Calculated properties

[RPBE//rev-vdW-DF2] atomic H adsorbed on Al-terminated θ-CuAl2(001) precovered with 10.9 F per nm², A = 1.46 nm² (remark: the same calculation in rev-vdW-DF2 missed its lab check on clean surfaces; the surface itself rearranges; the layer has a lower arrangement that the search missed; the search may have missed a lower arrangement of the layer; may include a further rebuilding of the surface): formation energy (against H2(g)) = -0.05 eV, change in adsorption energy from the clean surface (positive if weaker) = -0.01 eV
[ωB97M-V//ωB97X-D3(BJ)] gaseous CFBr3, name: tribromofluoromethane (remark: not checked against measurements): adiabatic ionization energy (the cation is rearranged) = 10.29 eV, vertical electron affinity = 0.24 eV, adiabatic electron affinity = 1.32 eV, anion vertical detachment energy = 2.90 eV
[LC-ωPBE-D3(BJ)/SMD//B3LYP-D4 with no outer waters] the aqueous conversion of [Cd(OH)2(H2O)3] (distorted square pyramidal, singlet) to [Cd(OH)2(H2O)2] (seesaw, singlet), balanced by liquid water (remark: not checked against measurements): standard Gibbs energy change at 25 °C = -6.3 kJ/mol
[ωB97M-V/SMD//B3LYP-D4] aqueous-phase SiH2(OH)-GeH3, starting species, no attack yet on the dash-marked bond: Si-Ge Wiberg bond order (bond to the leaving group) = 0.96, intrinsic atomic orbital charge on the central Si = 0.92 e, intrinsic atomic orbital charge on the leaving Ge = 0.18 e, HOMO energy = -9.682 eV, LUMO energy (may be a diffuse state) = 0.951 eV